Simulation summary

formula & system & functional & remark & result \\
\hline
Cl-capped silicon (100)-(2×1) surface, one Cl on each atom of the dimers & reaction SiH3Cl → SiH3* + Cl* (opening one of the surface's Si-Si bonds), 1.18 nm² of surface per supercell & r2SCAN+rVV10 & not checked against measurements & ΔE$_r$ for forming the adsorbed products from the non-interacting reactants 1.60 eV \\
H/O/TiN(111) with a full O layer on the next-layer N sites and an H:O ratio of 1:3, H sitting on O & reaction O-H* + Si(nPr)(OMe)3 → O-Si(nPr)(OMe)2* + MeOH (Si(nPr)(OMe)3 = trimethoxy(propyl)silane), 0.93 nm² of surface per supercell & r2SCAN+rVV10 & not checked against measurements & ΔE$_r$ for forming the adsorbed products from the non-interacting reactants -1.38 eV; overall energy change of reaction from isolated reactants to isolated products -0.77 eV; desorption energy of the gaseous by-product 0.61 eV \\
CHOH* → COH* + H* on Ni/Si-terminated NiSi(111) & - & r2SCAN+rVV10//rev-vdW-DF2 & not checked against measurements & Δ$_r$E for separately adsorbed species 0.26 eV \\
Ge(100)-(2×1), with one H on each dimer atom & reaction Ge-H* + PCl3 → Ge-Cl* + PHCl2, 1.28 nm² cell & rev-vdW-DF2//r2SCAN+rVV10 & not checked against measurements & ΔE$_r$ for forming the adsorbed products from the non-interacting reactants -0.70 eV; overall energy change of reaction from isolated reactants to isolated products -0.42 eV; desorption energy of the gaseous by-product 0.28 eV \\
reaction Rh(acac)3* + O* → Rh(acac)2* + CH3C(O)2CHC(CH3)O* on Rh(111) & acac: acetylacetonate & r2SCAN+rVV10//rev-vdW-DF2 & this method puts whole depositions too far uphill; the slab's lower magnetic state isn't used & Δ$_r$E for separately adsorbed species -0.56 eV \\
hydrogenated amorphous silicon carbon nitride (SiCN:H) with 39 at.% H (model composition Si$_{36}$N$_{22}$C$_{28}$H$_{54}$) & reaction Si-CH3 + HCl → Si-Cl + CH4 of one molecule with one Si-CH3 bond, scission of one 1.87 Å bond chosen for its low-lying transition state, with 1 N and 3 C around the attacked silicon and 3 H and 1 Si around the leaving carbon, whose other bonds lie 111°, 111° and 112° from it & rev-vdW-DF2 on r2SCAN+rVV10 geometries & the same calculation in r2SCAN+rVV10 missed its lab check on reaction energies; the glass is a bond-switching model & reaction energy ΔE (from the isolated molecule and bare glass, byproduct released as gas, negative if favorable) -1.25 eV \\
amorphous HfO$_2$ surface bearing 6.7 OH groups per nm² & reaction O-H* + HfCp2Me2 → O-Hf(C5H5)Me2* + CpH (HfCp2Me2 = bis(cyclopentadienyl)dimethylhafnium) at a full inhibitor layer of bis(dimethylamino)dimethylsilane (bound by SiMe2(NMe2)2 + H* → SiC4H12N* + C2H7N; 1.7 per nm²), less one molecule per cell,, 1.19 nm² of surface per supercell & HSE06-D3(BJ)//r2SCAN+rVV10 & not checked against measurements; one patch of a glass that a learned potential made & overall energy change of reaction from isolated reactants to isolated products -0.62 eV \\
amorphous SiO$_2$ surface bearing 4.1 OH groups per nm² & reaction O-[C3H9Si]* + WCl5 → O-WCl4* + [C3H9Si]Cl at a full inhibitor layer of (dimethylamino)trimethylsilane (bound by SiMe3(NMe2) + H* → SiC3H9* + C2H7N; 2.8 per nm²), less one molecule per cell,, 1.45 nm² of surface per supercell & rev-vdW-DF2//r2SCAN+rVV10 & not checked against measurements; one patch of a glass that a learned potential made; the slab has a lower form & ΔE$_r$ for forming the adsorbed products from the non-interacting reactants -0.25 eV; overall energy change of reaction from isolated reactants to isolated products -0.03 eV \\
*H$_2$O → *OH + *H over Ni(111) & - & r2SCAN+rVV10//rev-vdW-DF2 & not checked against measurements & Δ$_r$E for separately adsorbed species -0.73 eV \\
the reaction Co(CH2CHCH)(CO)3* → Co(CO)3* + CH2CHCH* on Co/Si-terminated CoSi(100) & - & RPBE//rev-vdW-DF2 & this method puts whole depositions too far uphill & Δ$_r$E for separately adsorbed species -1.15 eV \\
breakdown of CH$_3$C(CH)CH already adsorbed on Al/Rh-terminated RhAl(110) into CH$_3$CCH* and CH* & - & RPBE//rev-vdW-DF2 & not checked against measurements & Δ$_r$E for separately adsorbed species 0.22 eV \\
*CCHCH(O)CHCHC → *CCHCHC(O)CHC + *H over Ru(10$\bar{1}$5) & - & RPBE//rev-vdW-DF2 & not checked against measurements & Δ$_r$E for separately adsorbed species -0.68 eV \\